{"formula": "rhombohedral ordered GaP₀.₇₅As₀.₂₅", "sg": "R3m", "xc": "r2SCAN+D3(BJ)", "computed bandgap [eV]": 1.65, "experiment": "GaP0.75As0.25 (alloy, F-43m): band gap = 2.12 eV (300 K, indirect, single-crystal epitaxial film, optical measurement)"}
{"formula": "rhombohedral Ca₂Ni₆SnC", "sg": "R-3m", "xc": "BLYP", "computed bandgap [eV]": 0.00}
{"formula": "H4SnNCl3", "sg": "R3", "xc": "HSE06", "computed bandgap [eV]": 3.43}
{"formula": "cubic In₂Si₂O₇", "sg": "Fd-3m", "case": "+2% biaxial strain in (001), no Poisson relaxation", "xc": "HSE06", "computed bandgap [eV]": 3.38}
{"formula": "Rh4NiSi2", "sg": "R-3m", "xc": "PBEsol", "computed bandgap [eV]": 0.00}
{"formula": "tetragonal LaZnAl₂Sn", "sg": "I4mm", "xc": "HSE03", "computed bandgap [eV]": 0.00}
{"formula": "cubic LiHfIrGe", "sg": "F-43m", "xc": "HSE06", "computed bandgap [eV]": 2.04}
{"formula": "Na2LiCu3C6", "sg": "R32", "case": "on the lattice of Na2LiAu3C6", "xc": "HSE06", "computed bandgap [eV]": 3.14}
{"formula": "rhombohedral H₆NiO₃F₃", "sg": "R3m", "xc": "PBEsol", "computed bandgap [eV]": 0.00}
{"formula": "trigonal Ga₄Al₂As₃P₃", "sg": "P3m1", "xc": "r2SCAN+D3(BJ)", "computed bandgap [eV]": 1.59}
{"formula": "orthorhombic HgGe₂SnTe₄", "sg": "Cmmm", "xc": "LDA", "computed bandgap [eV]": 0.00}
{"formula": "Hf2PtSe6", "sg": "R-3", "xc": "rMS-RPBEl", "computed bandgap [eV]": 0.90}